α-cristobalite SiO₂(101) with 4.9 Q³ silanols per nm², reaction OH* + BuSH → SBu* + H2O (BuSH = butanethiol), supercell area 1.63 nm², p_gas = 10 Pa by transition-state theory on r2SCAN+rVV10 (remark: this method missed its lab check on sticking probabilities) -> Arrhenius activation energy of the reaction from the adsorbed state (250 °C) 1.48 eV, log10 of the prefactor of the reaction from the adsorbed state in s⁻¹ (250 °C) 11.7, log10 of the rate constant of the reaction from the adsorbed state in s⁻¹ (250 °C) -2.5, log10 of the reverse rate constant in s⁻¹ (250 °C) 9.2, log10 of the reaction probability per collision (250 °C) -14.3